Computed values

formula, system, theory, remark, quadrupole coupling C_Q of ¹⁷O [MHz]
amorphous InGaZnO4, "O atom (bonded to 1 In, 1 Ga and 1 Zn; 3.45 Å from the defect) at an O vacancy (charge 0; the missing O was bonded to 2 In and 2 Zn; nearest metals In at 1.4 Å, Zn at 1.8 Å, In at 2.4 Å, Zn at 2.8 Å and In at 3.8 Å)", HSE06 on r2SCAN geometries, such values missed their lab check; a learned potential made the glass, 5.92